Simulation summary

Calculations on wurtzite Al0.83Sc0.17N doped with 16.7% Lu on the cation sites (zero stress, one Al32Sc8Lu8N48 SQS supercell, coherent switching path through the planar layered-hexagonal structure) with DFT (LDA) (remark: the same calculation in r2SCAN+rVV10 missed its lab check; real films switch at far lower fields) yield an intrinsic coercive field for forward switching, from the steepest slope of the energy path of 12.3 MV/cm and an E_c (intrinsic, max. path slope, backward) of 13.6 MV/cm.
Calculations on wurtzite AlN doped with 16.7% In on the cation sites (zero stress, one Al40In8N48 SQS supercell, coherent switching path through the planar layered-hexagonal structure) with DFT-PBEsol (remark: the same calculation in r2SCAN+rVV10 missed its lab check; real films switch at far lower fields) yield an intrinsic coercive field for forward switching, from the steepest slope of the energy path of 32.3 MV/cm and an E_c (intrinsic, max. path slope, backward) of 32.2 MV/cm.
With DFT-PBEsol, we obtain for vacancy-compensated Ca-doped Pca2₁ ZrO2, Ca on 3.12% of cation sites and vacancies on 1.56% of O sites (biaxially strained (-1%) (111) film, single Zr31CaO63 SQS, coherent polarization reversal by exchange of the polar and nonpolar spacer layers) (remark: the same calculation in r2SCAN+rVV10 missed its lab check; real films switch at far lower fields) an intrinsic coercive field for forward switching, from the steepest slope of the energy path of 8.0 MV/cm and an E_c (intrinsic, max. path slope, backward) of 6.3 MV/cm.
With DFT-PBEsol, we obtain for polar orthorhombic (Pca21) HfO2 with uncompensated vacancies on 3.12% of the O sites (stress-free, Hf32O62 cell, uniform polarization reversal with the polar and spacer layers swapping roles) (remark: the same calculation in r2SCAN+rVV10 missed its lab check; another path to the same state is lower; real films switch at far lower fields) an intrinsic coercive field for forward switching, from the steepest slope of the energy path of 18.6 MV/cm and an E_c (intrinsic, max. path slope, backward) of 16.3 MV/cm.